rutile SnO2 [P42/mnm], Y on Sn's site, charge 0, spin 1/2, about Cs symmetry, nucleus: Sn with 6 O at 2.06 to 2.08 Å, 4.74 Å from the atom with the most spin, mean of 2 alike; DD-PBE0 on HSE06 geometries; integrated spin magnetization in the atom's Voronoi volume 0.000 electrons
mono-F-terminated Ge(110), one F per top-layer Ge, etch step (*Ge)(*GeF)2GeF + NH3(g) → (*Ge)(*GeF)2Ge(NH2) + HF(g) (NH3 replacing F), simulation cell with a 1.36 nm² cross-section parallel to the surface; r2SCAN+rVV10 (remark: this method missed its lab check on barriers); reaction barrier with respect to the adsorbed reactant 0.68 eV; energy of the transition state relative to the isolated reactants -0.31 eV; backward barrier from an intermediate 0.29 eV; effective activation energy E_a,eff (largest uphill climb from any state to a later one, desorption included) 1.16 eV
nonpolar orthorhombic Pbcn polymorph of Hf0.5Zr0.5O2 at cation fractions of 6.25% Al and 6.25% Ta, film constrained in plane to the (001) net of the polar phase, biaxially strained by 0%, own lowest-energy orientation, alloy modeled by one Hf14Zr14Al2Ta2O64 SQS; r2SCAN+rVV10 (remark: not checked against measurements); computed band gap (counting any defect levels) 4.45 eV
Ir(hfac)(CO)2 adsorbed on Ir(211) precovered with 5.5 CH3 per nm², 1.82 nm² cell, hfac: hexafluoroacetylacetonate; RPBE//rev-vdW-DF2 (remark: the same calculation in rev-vdW-DF2 missed its lab check on clean surfaces; an adsorbed state may be short-lived); adsorption energy difference from the bare surface (positive if weaker) 2.59 eV
the reaction CH3OH* → CH3* + OH* on Si-terminated ZrSi2(021) (axes c < a < b); optB88-vdW//rev-vdW-DF2 (remark: not checked against measurements); reaction energy relative to isolated adsorbed species, without coadsorbate interactions -2.22 eV
F on S's site beside a vacancy of S in the same plane in free-standing monolayer 2H-WS2; rev-vdW-DF2; stable defect charge q (E_F = midgap) 0.00 e
amorphous 3:1:1 indium-gallium-zinc oxide, Zn atom (bonded to 4 O; 3.11 Å from the defect) at an O vacancy holding one H (charge +1; as H on metal; the missing O was bonded to 4 In; nearest metals In at 2.1 Å, In at 2.3 Å, In at 2.3 Å, In at 2.5 Å and In at 3.1 Å); r²SCAN (remark: such values missed their lab check; a learned potential made the glass); ⁶⁷Zn quadrupole coupling constant (C_Q) 14.7 MHz; EFG asymmetry parameter η 0.66
fluorinated wurtzite ZnO(10-10) slab, 11.9 F per nm², Al atom (in C2H6Al; bonded to 2 C, and to F and O of the surface) of reacted AlMe2Cl (split into C2H6Al (on F, O and Zn) and Cl (on Zn)), θ = 0.75 nm⁻²; r2SCAN+rVV10 (remark: the surface is metastable, as it has a lower form; other products may be lower); min. Al-C bond distance 1.93 Å; longest Al–C bond length 2.09 Å; Al–F(surf) bond length 1.73 Å; Al–O(surf) bond length 1.81 Å; height above the topmost non-hydrogen atom of the adsorbate-free surface 0.0 Å
H:Si(100)-2×1 with both atoms of every dimer singly terminated, reaction Si-H* + Zr(MeCp)2Me(OMe) → Si-Zr(MeCp)2(OMe)* + CH4 (ligand exchange on a hydrogen-ended surface), calculated in a cell of 1.18 square nanometers; r2SCAN+rVV10; ZPE correction to the pre-reaction adsorption energy 0.01 eV; reaction zero-point energy change ΔZPE (infinitely separated reactants to infinitely separated products) 0.05 eV
the aqueous cleavage of the Si-N bond of Si(NHSiH3)2(NH2)-NHSiH3 (a cluster model of silicon nitride) by HO2⁻ (keeping its O-O bond), 3 further explicit waters, etchant at 1 mol/L, associative path; ωB97M-V/C-PCM//B3LYP-D4 (remark: this method missed its lab check); G_rel of the product complex (25 °C, reference: infinitely separated reactants) -20.4 kJ/mol
amorphous 1:2:1 indium-gallium-zinc oxide, Ga atom (bonded to 4 O; 2.52 Å from the defect) at interstitial H (charge +1; as a hydroxyl; nearest metals Ga at 2.5 Å, Ga at 2.5 Å, Zn at 2.9 Å, In at 3.0 Å and In at 4.0 Å); r²SCAN (remark: such values missed their lab check; a learned potential made the glass; includes a lasting rearrangement of the glass); ⁷¹Ga quadrupolar coupling constant C_Q 21.0 MHz; EFG asymmetry parameter η 0.47
O_i close to the Si(111)–SiO2 boundary, d = 0.7 Å into Si, interface 2, q = 0: bonded to 2 Si, q = -2: bonded to 2 Si, E_F at VBM of Si, referenced to O2 molecules; HSE (remark: one site in one model; the defect moves or rebonds away from this site; not checked against measurements); formation energy of the 0 charge state -3.19 eV
Zr-site co-substituted SrZrO3 perovskite (1 Mg + 2 Ta, 8-f.u. cell), lowest in energy of the arrangements tried, relaxed to σ_ij = 0, P-1 space group; DD-PBE0 on r2SCAN+rVV10 geometries (remark: not checked against measurements); computed band gap 5.32 eV
amorphous InGaO_x (In/Ga = 1/2), In atom (with a share of the trapped electrons; neighbours O at 2.13, 2.24, 2.25 and 2.31 Å; nearest metal Ga at 2.78 Å; 2.2 Å from the defect) at an O vacancy (charge 0; the missing O was bonded to 3 Ga; nearest metals Ga at 1.5 Å, In at 2.2 Å, Ga at 2.8 Å, Ga at 2.9 Å and Ga at 3.4 Å); HSE06 on r2SCAN geometries (remark: such values missed their lab check, which had only other elements; a learned potential made the glass); C_Q(¹¹⁵In) -213 MHz; EFG asymmetry parameter η 0.66
Ni3Si [Pm-3m], W diffusion by exchange with a vacancy, substituting for Ni, as a complex with a vacant Ni site; r²SCAN (remark: not checked against measurements; an upper bound; activation energies built on it missed their lab check); activation energy for migration in three dimensions 1.01 eV; maximum saddle-point energy of the dopant-moving jumps, with the lowest dopant–vacancy pair as zero 0.84 eV
α-cristobalite SiO2(101) with a single-silanol density of 4.9 nm⁻², band of the bend of OH bonded to Hf (one mode per cell) at the reacting site after the step Hf-O-H* + SiH(NMe2)3 → Hf-O-SiH(NMe2)2* + HNMe2 (earlier: HfCl4 binds at O-H and loses Cl as HCl, then H2O replaces the grafted group's Cl with OH, releasing HCl (three times)), cell covering 1.6 square nanometres; rev-vdW-DF2 (remark: such values missed their lab check in r2SCAN+rVV10; the product may have lower forms; less sure, as it couples to atoms that were held); harmonic frequency 633 cm-1
ZnEt2 adsorbed on InP(100)-(2×2), ending in P dimers with one H each, adsorbed without dissociation, 0.72/nm²; HSE06-D3//r2SCAN+rVV10 (remark: not checked against measurements); adsorption energy E_ads (negative = exothermic) -0.94 eV
second transition state in the aqueous cleavage of the Si-Si bond of SiHF-Si on an edge of a ten-atom cage cut from silicon and capped with H, as on a (100) face (a cluster model of silicon) by HF with H3O⁺, 3 further explicit waters, etchant at 1 mol/L, its parts already together, associative path; at this point: Si-Si breaks and 2 H transfers; ωB97M-V/SMD//B3LYP-D4; Si-Si Wiberg bond order (bond to the leaving group) 0.10; intrinsic atomic orbital (IAO) charge on the Si center 1.29 e; IAO charge on the leaving Si -0.32 e
Si2N2O, recoil event initiated on the oxygen sublattice, single 18.8 eV recoil event, 200-atom sinoite supercell with a > b > c at 0 K, struck atom 2-fold coordinated by Si, momentum along [-0.18 0.26 1], at 61° to the direction of a bonded atom, initial line of flight passing 1.3 Å from the N atom 2.5 Å ahead; r2SCAN molecular dynamics; excess potential energy over the defect-free crystal at t = 27.48 fs 11.96 eV; excess potential energy over the defect-free crystal at t = 41.64 fs 15.63 eV; excess potential energy over the defect-free crystal at t = 63.57 fs 12.51 eV; excess potential energy over the defect-free crystal at t = 92.56 fs 12.41 eV; excess potential energy over the defect-free crystal at t = 139.1 fs 12.69 eV; excess potential energy over the defect-free crystal at t = 208.52 fs 11.89 eV
the third intermediate in the aqueous cleavage of the Si-O bond of Si(OH)2-O in the ring Si(OH)2O(SiH2O)3 (a cluster model of SiO2) by HF, 3 further explicit waters, etchant at 1 mol/L, associative path; at this point: adduct; ωB97M-V/SMD//B3LYP-D4; bond order (Wiberg) of the Si–O linkage to the departing fragment 0.34; intrinsic atomic orbital (IAO) charge on the Si center 1.93 e; IAO charge on the leaving O -0.86 e; Wiberg bond index (WBI) for the new Si-F bond 0.54
the reaction CH3OH* → CH2OH* + H* on Ru(10-15) precovered with 0.6 cymene per nm², 1.69 nm² cell, cymene: p-cymene; harmonic transition-state theory on rev-vdW-DF2 (remark: this method missed its lab check on clean surfaces' barriers; the search may have missed a lower arrangement of the layer); log10(k_1/s⁻¹), forward step, T = 200 °C 9.7; log10(k_1/s⁻¹), forward step, T = 300 °C 10.1; log10(k_1/s⁻¹), forward step, T = 400 °C 10.4; 300 °C reverse rate constant per site at unit coverages, log10(k/s⁻¹) 4.4
clean (111) facet of bixbyite-structured In2O3, F atom (in F5W; bonded to W, and to In of the surface; one of 2 alike) of reacted WF6 (split into F5W (on In and O) and F (on In)), θ = 0.56 nm⁻²; r2SCAN ΔSCF on r2SCAN+rVV10 geometries (remark: not checked against measurements; other products may be lower); F 1s binding energy shift relative to F bonded to W in gas-phase WF6 -2.14 eV; initial-state term of ΔE_B(F 1s) relative to F attached to W in WF6 gas -0.94 eV; core-hole screening part of the F 1s CLS relative to F bonded to W in an isolated WF6 molecule -1.20 eV
gaseous VCl3(OtBu), name: (tert-butoxo)trichlorovanadium; ωB97M-V//ωB97X-D3(BJ) (remark: not checked against measurements); adiabatic ionization energy (AIE) 8.48 eV; vertical electron affinity EA_v 2.77 eV; adiabatic electron affinity E_ea 3.45 eV
amorphous InZnO_x (In/Zn = 1/5), O atom (bonded to 2 In and 2 Zn; 2.98 Å from the defect) at an O vacancy holding two H (charge 0; as two H on metals; the missing O was bonded to 4 Zn; nearest metals Zn at 1.9 Å, Zn at 1.9 Å, Zn at 2.3 Å, Zn at 2.4 Å and Zn at 3.1 Å); r²SCAN (remark: such values missed their lab check; a learned potential made the glass); ¹⁷O quadrupole coupling C_Q (eQV_zz/h) 2.97 MHz; EFG asymmetry parameter η 0.58
an extra Nb atom in amorphous Si3N4, Fermi level at mid-gap; r²SCAN (remark: not checked against measurements; a learned potential made the glass; the guest binds to a flaw of the glass in some cells); minimum-energy charge state q 1 e
oxidative addition reaction RhCl(CO)2 + GeH4 → RhH(GeH3)Cl(CO)2 in the gas phase; ωB97X-D3(BJ); entropy change at 298 K and 1 bar from the separated reactants to the singlet activated complex of step 2 of 2 -154.1 J/(mol K); change in zero-point energy from the free reactants to the transition state of step 2 of 2 on the singlet surface 6.3 kJ/mol
amorphous InZnO_x (In/Zn = 2/1), In atom (bonded to 5 O; 3.95 Å from the defect) at interstitial H (charge -1; as H on metal; nearest metals Zn at 1.7 Å, In at 2.1 Å, In at 3.0 Å, Zn at 3.3 Å and In at 3.9 Å); r²SCAN (remark: not checked against measurements; a learned potential made the glass; usually not the lowest form at this charge; without the cell's charged background, about 0.2 eV higher per unit of positive charge; with the core hole its sign may differ); initial-state chemical shift of the In 1s binding energy from its mean in the defect-free film 0.24 eV; defect-induced initial-state shift in the In 1s binding energy of the same atom -0.07 eV
interstitial H near the interface of HfO2 on Ge(001), 0.4 Å into the Ge from interface 2, the lower (001) face of Ge against HfO2, bonded to 1 O at charge +1, bonded to 1 O at charge -1; HSE (remark: one site in one model; its rebonding leaves an atom further out short of a bond; this method missed its lab check); isotropic part of the 73Ge hyperfine tensor at the atom with the largest spin, charge state 0 -126.0 MHz
CaCuSn [Imm2], r2SCAN structure, axes a < c < b; r2SCAN + Boltzmann transport with a constant mean free path (remark: this method missed its lab check; so anisotropic that a polycrystal's value can lie far from the mean); ordinary low-field Hall coefficient R_H for B ∥ a at 295 K (negative for electrons) 3.44 ×10⁻¹⁰ m³/C; normal Hall coefficient at 295 K (low field along b, negative for n-type conduction) 5.97 ×10⁻¹⁰ m³/C; low-field ordinary R_H (295 K, H ∥ c) 3.64 ×10⁻¹⁰ m³/C; orientationally averaged weak-field ordinary Hall coefficient at 295 K 4.35 ×10⁻¹⁰ m³/C
β-Si3N4(10-10) with 4.5 NH2 and 4.5 NH per nm², etch step (*N)2Si(OH)2 + H2O(g) + H2O(g) → (*N)Si(OH)3 + *NH + H2O(g) (H2O breaking the Si-N back bond, with a second H2O as the proton's relay; once the site has reacted with 1 H2O), 1.32 nm² cell; r2SCAN+rVV10 (remark: this method missed its lab check on barriers); reaction barrier measured from the adsorbed initial state 2.57 eV; E(TS) − E(separated reactants) 1.12 eV; activation energy of the reverse reaction starting from the adsorbed products 1.95 eV
the gas-phase protolysis GeCl2I2 + HI → GeClI3 + HCl; r2SCAN-D4//ωB97X-D3(BJ); ΔH of reaction at 298 K -8.0 kJ/mol
amorphous Ga-Zn oxide (Ga:Zn = 1:5), Zn atom (neighbours O at 2.00, 2.00, 2.03 and 2.08 Å; nearest metal Zn at 2.91 Å; 3.36 Å from the defect) at an O vacancy holding one H (charge 0; as H on metal; the missing O was bonded to 2 Ga and 1 Zn; nearest metals Ga at 1.7 Å, Zn at 2.0 Å, Ga at 2.9 Å, Zn at 3.0 Å and Zn at 3.3 Å); HSE06 on r2SCAN geometries (remark: a learned potential made the glass; it may ionize in a larger cell; this form is never the stable one in HSE06); local s spin magnetization inside the PAW sphere 0.012 electrons; p-orbital spin population in the atom's PAW sphere 0.010 electrons; d-orbital spin population in the atom's PAW sphere 0.009 electrons